DFT results

With r2SCAN+D4+SOC, we obtain for a (001) slab of MgBaS2 in Pmmn, #59 (film 9.4 angstroms in thickness) a valence band maximum below the vacuum level of 4.6 eV. With r²SCAN, we obtain for Cd incorporated on the Na sublattice in MgNaSb in P4/nmm, #129 (12.5% Cd doping) a calculated largest eigenvalue gap in the neighborhood of the Fermi level of 0.363 eV and a calculated electronic gap between occupied and empty levels of 0.000 eV. Calculations on a slab cut parallel to the (11-20) plane of Ni2TaP2 (thickness ≈ 15 Å, indices referred to the ordered cell) with GGA-PBEsol yield a lattice parameter along the a axis of 5.722 angstrom, a unit-cell edge length b of 6.327 angstrom, an average nearest-neighbor distance ⟨d_NN⟩ of 2.229 angstrom and an out-of-plane distance between the outermost atoms of 13.06 angstrom. Calculations on a neutral As vacancy (site 4 of 4) in In4Al3As4Sb3 in Imm2 (28-atom cell) with r²SCAN yield an average displacement of first-nearest-neighbor atoms away from the defect site of -0.274 angstrom and a largest host-atom relaxation distance of 0.367 angstrom. Calculations on the (010) surface of ZrTa2C3 in C2/c (14.3 Å film) with HSE yield a D(E) averaged from about 0.2 eV below to about 0.2 eV above E_F of 0.238 states/eV per atom. Calculations on Hg incorporated on the Zn sublattice in ZnPt3La4 in Pmm2, #25 (substituted fraction x = 1/4) with PET-OMAD-S (machine-learned potential) yield a substitution energy E_sub of -0.5 eV. Calculations on Cd incorporated on the Hg sublattice in mercury polonide in P3121, #152 (3.7% Cd doping) with HSE (remark: doubtful: the step to a band edge, which was taken from another method's bands, may not hold here) yield a calculated largest eigenvalue gap in the neighborhood of the Fermi level of 0.540 eV and a calculated electronic gap between occupied and empty levels of 0.540 eV. Calculations on TlHgYMg in F-43m, #216 with vdW-DF3-opt1 (remark: doubtful: it includes the strain energy of another functional's geometry) yield a heat of formation of -0.4 eV per atom. Calculations on a slab cut parallel to the (001) plane of SnCaBa (~10 Å thick, outermost Ba replaced by Pd) with GGA-PBEsol yield an average nearest-neighbor distance ⟨d_NN⟩ of 2.918 angstrom, an out-of-plane distance between the outermost atoms of 6.554 angstrom and a nearest-neighbor distance between a substituted site and the rest of the film of 2.722 angstrom. With OFR2, we obtain for Ca incorporated on the Hf sublattice (15-fold site) in Hf5Si3 in P63/mcm, #193 (substituted fraction x = 1/20) (remark: doubtful: it includes the strain energy of another functional's geometry) a substitution energy E_sub of 1.3 eV. With SOGGA, we obtain for As incorporated on the Ge sublattice (9-fold site) in Ni6LaGe4 in P-6m2, #187 (substituted fraction x = 1/12) a D(E) averaged from about 0.4 eV below to about 0.4 eV above E_F of 0.590 states/eV per atom. With DFT-LDA, we obtain for MnHgF6 in R-3, #148 a calculated largest eigenvalue gap in the neighborhood of the Fermi level of 1.752 eV and a calculated electronic gap between occupied and empty levels of 1.752 eV.